Calculated properties

Mg5PdZn in P4/mmm was studied in HISS, where its mean atomic volume equals 20.3 Å3/atom.
Within LDA, SnPbSSe in Cm is found to have a mean atomic volume of 25.1 Å3/atom.
TaMo3Au2 in Amm2 was studied in r2SCAN, where its mean atomic volume equals 16.5 Å3/atom.
Nb3W5 in Cmmm was studied in r2SCAN, where its mean atomic volume equals 16.6 Å3/atom.
Within r2SCAN, In2Al in I4/mcm is found to have a mean atomic volume of 23.4 Å3/atom.
Within r²SCAN+D3(BJ), Sn3S2Se4 in Cm ((001)-plane biaxial strain: +1%) is found to have a mean atomic volume of 25.5 Å3/atom.
PtSiP2 in P-4m2 was studied in PBEsol, where its mean atomic volume equals 18.1 Å3/atom.
Within MS2, Ga2Al2PAs3 in Fmm2 is found to have a mean atomic volume of 22.3 Å3/atom.
Within PET-OMAD-S (machine-learned potential), Rb2HfCl4Br2 in I4/m is found to have a mean atomic volume of 30.5 Å3/atom.
MgHgSn2P4 in I-4 was studied in MACE-MPA-0 (machine-learned potential), where its mean atomic volume equals 25.6 Å3/atom.
Within PBEsol, Cs3RbPd2Te2Se2 in P1 is found to have a mean atomic volume of 33.5 Å3/atom.
HgZn3Se2Te2 in P3m1 (uniaxial [11-20] strain of -1.5%) was studied in Stillinger-Weber (force field), where its mean atomic volume equals 26.4 Å3/atom.